Simulation summary

| formula | system | theory | remark | result |
|---|---|---|---|---|
| substitutional Cl on the O site in amorphous In-Ga-O (In:Ga = 3:1) | in place of an O atom that had two Ga neighbors at 1.84 and 1.88 Å and one In neighbor at 2.18 Å | DD-PBE0 | a learned potential made the glass; not checked against measurements; one site in one model; the ion has left its site, so it's more like an interstitial near a neutral vacancy | transition level below conduction band (+1/-1) -0.42 eV |
| interstitial O2 in low-density a-InGaZnO4 (5.53 g/cm³) | site beside a cavity, triplet O2 when q = 0, no metal–O bond at either end | HSE | a learned potential made the glass; not checked against measurements, and a related check on crystals missed; one site in one model; includes a lasting rearrangement of the glass | transition level below conduction band (0/-2) 0.72 eV; transition level below conduction band (0/-1) 1.10 eV; transition level below conduction band (-1/-2) 0.35 eV |
| oxygen vacancy in amorphous In–Ga–O (In:Ga = 2:1) | O environment 2In + 1Ga, 10-site mean | HSE | a learned potential made the glass; not checked against measurements; the RPA puts such levels lower in energy; leaves out sites that trap nothing; some of its traps are shallow in r2SCAN, and may ionise in a larger cell | transition level below conduction band (+2/0) -0.53 eV; transition level below conduction band (+2/0, after any downhill hop at each charge) -0.57 eV |
| O2 as a molecular interstitial in an amorphous oxide with cation composition In:Ga = 1:5 | site beside a cavity, triplet O2 when q = 0, no metal–O bond at either end | HSE06 (relaxed in HSE06) | a learned potential made the glass; not checked against measurements, and a related check on crystals missed; one site in one model | transition level below conduction band (0/-1) 1.10 eV |
| V_O in amorphous In-Ga-Zn-O (In:Ga:Zn = 5:1:6 at. ratio) | S3 (162-atom structural model) | DD-PBE0 | a learned potential made the glass; not checked against measurements | transition level below conduction band (+2/0, between each charge's most stable site) -0.14 eV |
| nitrogen incorporated in place of oxygen in an amorphous oxide of In, Ga and Zn in the atomic ratio 3:1:2 | O position, pre-defect bond distances (Å): 1.88 (Ga), 2.01 (Zn), 2.10 (In), 2.16 (In) | HSE06 (relaxed in HSE06) | a learned potential made the glass; not checked against measurements, and a related check on crystals missed; the RPA puts such levels lower in energy; one site in one model; may include the glass's own relaxation | transition level below conduction band (+1/-1) 0.45 eV |
| N on O's site in amorphous In-Ga-Zn oxide (In:Ga:Zn = 5:1:3) | at an O site originally bonded to Ga at 1.85 Å, Zn at 1.94 Å, Zn at 1.95 Å | HISS | a learned potential made the glass; not checked against measurements, and a related check on crystals missed; a single hole may be bound too weakly; one site in one model | transition level below conduction band (+1/0) 1.44 eV; transition level below conduction band (0/-1) 1.00 eV; transition level above valence band (+1/0) 1.68 eV; transition level above valence band (0/-1) 2.12 eV |
| V_O in amorphous In-Ga-Zn-O (In:Ga:Zn = 1:1:2 at. ratio) | O environment 2Ga + 1Zn, 5-site mean | HSE | a learned potential made the glass; not checked against measurements; the RPA puts such levels lower in energy; some of its traps are shallow in r2SCAN, and may ionise in a larger cell | transition level below conduction band (+2/0, after any downhill hop at each charge) -0.05 eV |